Calculated properties

Ga2O3 (amorphous), Ga atom (bonded to 4 O at 1.84 to 1.89 Å) (the lower in coupling of 2 such), pristine, quenched model 7 by HSE06 on r2SCAN geometries (remark: such values missed their lab check; a learned potential made the glass) -> quadrupole coupling C_Q of ⁷¹Ga -5.5 MHz
amorphous Ga-Zn mixed oxide with a molar Ga-to-Zn ratio of 1:1, O atom (neighbours Ga at 1.80 Å (which has 4 O), Ga at 1.88 Å (4 O), Zn at 1.95 Å (5 O)), non-defective cell, melt-quench realization 4, spectrum broadened by 1 eV, photon energies calibrated using the experimental ZnO peak by LAK with a full core hole on r2SCAN geometries (remark: not checked against measurements; a learned potential made the glass) -> peak cross-section of the O K-edge absorption (1st of 4 peaks) 1.16 Mb, peak cross-section of the O K-edge absorption (2nd of 4 peaks) 0.99 Mb, peak cross-section of the O K-edge absorption (3rd of 4 peaks) 0.72 Mb, peak cross-section of the O K-edge absorption (4th of 4 peaks) 0.47 Mb
amorphous In-Ga mixed oxide with a molar In-to-Ga ratio of 2:1, O atom (bonded to 4 In; 2.94 Å from the defect) at an O vacancy holding one H (charge +1; as H on metal; the missing O was bonded to 4 In; nearest metals In at 2.0 Å, In at 2.2 Å, In at 2.3 Å, In at 2.6 Å and In at 3.6 Å) by DFT-r2SCAN (remark: not checked against measurements; a learned potential made the glass; without the cell's charged background, about 0.2 eV higher per unit of positive charge; with the core hole its sign may differ) -> initial-state O 1s binding-energy shift (relative to its element's mean in the defect-free film) -0.14 eV, initial-state O 1s binding-energy shift (relative to the same atom without the defect) 0.08 eV
bare GaN(10-10), ordered monolayer of the thiol C7H8S (R-SH → RS* + H*, R = benzyl, H* on a surface anion), 4.06 molecules per nm², 2 per cell by rev-vdW-DF2 (remark: not checked against measurements) -> reaction energy per molecule (from the uncoated surface and the gas, negative if favourable) -3.07 eV, reaction energy per area (from the uncoated surface and the gas, negative if favourable) -12.4 eV/nm²
α-cristobalite SiO2(101) terminated by 4.9 non-geminal single silanol groups per nm², reaction O-Ni(C5H5)* + N2H4 → O-Ni(NHNH2)* + CpH (co-reactant's ligand exchange; following O-H* + NiCp2 → O-Ni(C5H5)* + CpH; the grafted Ni is bonded to one O of the surface), A = 1.63 nm² per surface cell by transition-state theory on HSE06-D3(BJ)//r2SCAN+rVV10 (remark: r2SCAN+rVV10 missed its lab check on barriers; the products lie above the transition state) -> log10 of the rate constant of crossing the barrier in s⁻¹ (from the adsorbed state, 400 °C) 0.8
(100) surface of TiN, bare before 1.4 N per nm² were replaced by O, recoil ejection of O from the surface, O atom 0.14 Å below the topmost atom, with 5 O-Ti bonds to the surface, recoil along the outward surface normal, 0.71 nm² cell, 0 K by r2SCAN molecular dynamics (remark: not checked against measurements; from the kinematics of one elastic head-on hit from behind, so not a sputtering threshold) -> minimum He ion energy to give the threshold recoil 13.9 eV, minimum Ne ion energy to give the threshold recoil 9.04 eV, minimum Ar ion energy to give the threshold recoil 10.9 eV, minimum Kr ion energy to give the threshold recoil 16.6 eV, minimum Xe ion energy to give the threshold recoil 23.0 eV, minimum electron energy to give the threshold recoil 61.3 keV
nickel (Ni), diffusion of the Zr_{Ni}-V_{Ni} complex, path: the lowest for long-range travel by DFT-PBEsol (remark: the same calculation in RPBE missed its lab check) -> lowest principal value of the saddle's elastic dipole less the ground state's orientation average (positive if it expands the crystal) -2.6 eV, middle principal value of the saddle's elastic dipole less the ground state's orientation average (positive if it expands the crystal) 2.6 eV, highest principal value of the saddle's elastic dipole less the ground state's orientation average (positive if it expands the crystal) 9.4 eV
F-covered Ge(110) with one adatom bound to each topmost Ge, etch step (*Ge)GeF3 + HF(g) → *GeH + GeF4(g) (HF breaking the last Ge-Ge back bond; once the site has reacted with 2 F2), simulation cell of 1.36 nm² by r2SCAN+rVV10 (remark: its k-points omit Γ, so the gap may be too wide; may include the relief of strain in an etched pit; other bonds change too) -> highest occupied level of the slab (after the step, with any gaseous product gone, relative to vacuum) -7.57 eV, lowest unoccupied level of the slab (after the step, with any gaseous product gone, relative to vacuum) -5.53 eV
YF3(010), reaction Y* + 3 F* + 2 CO(g) → Y vacancy + YF3(CO)2(g) at a top Y atom (originally bonded to 8 F), surface area of 1.66 nm² per cell by RPBE//r2SCAN+rVV10 (remark: not checked against measurements) -> overall reaction energy per atom removed 2.81 eV
amorphous-phase HfF4, ligand transfer F* + In(CH3)3 → CH3* + InF(CH3)2, which hands CH3 to a top Hf atom (originally bonded to 6 F), surface area of 1.39 nm² per cell by rev-vdW-DF2//r2SCAN+rVV10 (remark: r2SCAN+rVV10 missed its lab check on barriers; no saddle was found; one site of one small amorphous model; the barrier from the intact adsorbed state is unknown) -> overall barrier (largest rise from any state to a later one, desorption included) 2.01 eV
beryllium-doped HfO2 in the polar Pca2_1 phase, Be on 3.12% of cation sites with compensating V_O on 1.56% of O sites, (111) film, in-plane biaxial strain +2%, a single quasi-random Hf31BeO63 configuration, best (lowest) unconstrained path found for reversing P in 32 f.u. by HSE06 on r2SCAN+rVV10 geometries (remark: not checked against measurements) -> switching barrier 38.9 meV per formula unit
O-covered Rh(111) at a coverage of 1.3 O atoms/nm², starting from the clean surface, surface area of 0.75 nm² per cell by r2SCAN+rVV10 (remark: from a provisional projection; its electronic state is in doubt; r2SCAN+rVV10's magnetism here may be an artefact) -> mean ICOHP of the intact back bonds to Rh before the modification (surface Rh bonded to 1 O of the added atoms) -1.27 eV, mean ICOHP of the intact back bonds to Rh after the modification (surface Rh bonded to 1 O of the added atoms) -1.09 eV
amorphous In-Ga-Zn-O (In:Ga:Zn = 10:1:1), O atom (bonded to 3 In and 1 Zn; 3.76 Å from the defect) at interstitial H (charge -1; as H on metal; nearest metals Zn at 1.9 Å, Ga at 2.0 Å, In at 2.1 Å, In at 3.1 Å and In at 3.1 Å) by LAK on r2SCAN geometries (remark: such values missed their lab check; a learned potential made the glass; usually not the lowest form at this charge) -> quadrupole coupling C_Q of ¹⁷O -1.70 MHz
bare (110) face of RuAl, surface Al atom (bonded to 6 Ru and 4 Al, and to Mg of the adsorbate; 0.1 Å below the adsorbate-free surface's top heavy atom; one of 2 alike) beside intact adsorbed MgCp2, θ = 1.00 nm⁻² by RPBE ΔSCF on r2SCAN+rVV10 geometries (remark: its lab check passed, but had no case like this; partly dissociated, with a bond stretched by over 18%; at best metastable, as a reacted form is lower) -> core-level Al 2p3/2 binding-energy shift (relative to the substrate's own line) 0.24 eV
bixbyite diindium trioxide, As-for-O substitution by DFT-HSE06 (remark: the carriers may be the host's own; a charge may not be stable; a further charge may be stable; not checked against measurements) -> highest stable charge 7 e
CoAl (Pm-3m), in uniaxial strain normal to (111), lateral lattice held by DFT-r2SCAN (remark: run without spin, though a magnetic state lies lower at the highest stress) -> shortest Al-Al distance (among the unstrained crystal's neighbours, at the highest stress) 3.09 Å, longest Al-Al distance (among the unstrained crystal's neighbours, at the highest stress) 3.09 Å